With r²SCAN-D4/SMD//B3LYP-D4, we obtain for the solution-phase reaction CH₃C(O)OOH + GeHF₂(GeH₃) → CH₃COOH + GeF₂(OH)(GeH₃) (solvent: water) (undissociated molecules at 1 mol/L in pure water, no explicit solvent) (remark: checked against only a few measurements) a reaction free energy at 25 °C of -378.7 kJ/mol.
Calculations on monolayer NbOCl₂ (NbOI₂ type) (at +2% strain along the metal-oxygen chain axis with the other axis held, relaxed from a polar start) with r²SCAN (remark: not checked against measurements) yield a valence band edge referenced to the upper vacuum level of -6.254 eV and a conduction band edge Ec relative to the vacuum level on the upper side of -4.945 eV.
With transition-state theory on optB88-vdW//r²SCAN+rVV10, we obtain for tricarbonyl(trimethylenemethane)ruthenium adsorbed on a full inhibitor layer of C6H6 (bound by C6H6 → C6H6*; 2.5 per nm²) on bare Ru(0001) (1.57 nm² cell) (remark: not checked against measurements; with estimated vibrations) a log10 of the molecular desorption rate constant in s⁻¹ at 150 °C of 11.6 and a log10 of the molecular desorption rate constant in s⁻¹ at 250 °C of 12.7.
Calculations on the reaction Sc* + 3 HCOOH(g) → Sc vacancy holding 3 H + Sc(HCOO)3(g) at a top Sc atom (originally bonded to 5 O) on (111)-oriented bixbyite Sc₂O₃ with a clean surface (1.67 nm² cell) with RPBE//r²SCAN+rVV10 (remark: r2SCAN+rVV10 missed its lab check on which materials etch; the last uptake includes an O atom's return to its site) yield an overall reaction energy per atom removed of -0.49 eV.
With ωB97M-V/SMD//B3LYP-D4 with 12 explicit outer waters plus a DLPNO-CCSD(T) correction found without them, we obtain for the reaction of [Ga(HO₂)(H₂O)₅]²⁺ with HO₂⁻ in water to give [Ga(HO₂)₂(H₂O)₄]⁺ and H₂O (ligand, in any protonation state: peroxide) (remark: the same calculation in ωB97M-V/SMD missed its lab check; the method's mean absolute error on like measurements is 2.3 log units) a lg K for complex formation at 25 °C of 7.3.
Calculations on MgCp2 adsorbed on Si0.5Ge0.5(100)-(2×1), with one Cl on each dimer atom (coverage 0.82 per nm², reacted: MgC10H10Cl (with Cl from the surface, on Cl and Si), 3 Mg-C and 1 C-H bonds opened and 1 C-H bond formed) with r²SCAN+rVV10 (remark: not checked against measurements; one random arrangement of the alloy; other products may be lower) yield a reactive adsorption energy E_ads vs. gas-phase adsorbate (more negative = stronger binding) of -0.60 eV.
With HSE06 on r²SCAN+rVV10 geometries, we obtain for Al-doped m-HfO₂ (P21/c), 18.8 cat% Al, with 4.69% compensating O vacancies (stress-free, one quasi-random Hf26Al6O61 cell) (remark: not checked against measurements; the polar phase is strongly distorted) an energy of the highest filled state with respect to the polar Pca2_1 phase's, with the anions as the alignment reference of 0.05 eV and a CBM relative to the polar Pca21 phase's CBM, anion-aligned of 0.13 eV.
With ωB97X-D3(BJ), we obtain for the gas-phase reaction WCl5 + Si(OH)2(OSiH3)2 → W(OSi(OH)(OSiH3)2)Cl4 + HCl (second reactant: a molecular model of a geminal silanol; surface modeled: silica) an internuclear separation of the reacting W–Cl bond in the first reactant of 2.30 Å, a Mayer bond index for the W-Cl bond that reacts in the first reactant of 1.10, a q(W) (Hirshfeld, reactant 1) of 0.51 e, a r(H-O) for the reacting bond of reactant 2 of 0.96 Å and a MBO of the reacting H–O bond in reactant 2 of 0.93.
Calculations on an H atom (of a hydroxyl; nearest O at 0.969 and 2.31 Å; its O has Zn at 1.98 Å (which has 4 O), Zn at 2.05 Å (4 O), Zn at 2.21 Å (4 O)) at interstitial H (charge +1; as a hydroxyl; nearest metals Zn at 2.4 Å, Zn at 2.4 Å, Zn at 2.5 Å, Zn at 2.9 Å and Zn at 2.9 Å) in a-InZnO (In:Zn = 1:3) with HSE06 on r²SCAN geometries (remark: such values missed their lab check, which had only other elements; a learned potential made the glass) yield a ²H C_Q of 0.294 MHz and a quadrupolar asymmetry parameter ηQ of 0.06.
With LAK, we obtain for pyrite-type RhSe₂ (r2SCAN structure) an areal ballistic conductance for transport normal to the (001) plane of 0.609 ×10¹⁵ S/m², an areal ballistic conductance for transport normal to the (110) plane of 0.629 ×10¹⁵ S/m² and an areal ballistic conductance for transport normal to the (111) plane of 0.632 ×10¹⁵ S/m².
With ωB97M-V//ωB97X-D3(BJ), we obtain for the gas-phase dissociation NMe2Pr⁺ → (CH3)2NCHCH2CH3⁺ + H (parent molecule: N,N-dimethylpropylamine) (remark: not checked against measurements) a ΔE of dissociation at 0 K of 1.35 eV.
With r²SCAN on r²SCAN+rVV10 geometries, we obtain for one Ne atom in AlN in the amorphous state (at one cell's bottleneck, in a ring of 5 Al and 5 N atoms, centred 1.32 Å from the nearest atom of the undisturbed glass, closest contact Ne to N 2.22 Å) (remark: not checked against measurements; a learned potential made the glass; bonds of the glass change) a permeation barrier (highest point on the lowest-barrier path through the glass, relative to the free gas) of 3.83 eV and a diffusion activation energy ED (maximum along the most favourable pathway through the glass, measured from the most stable site) of 2.65 eV.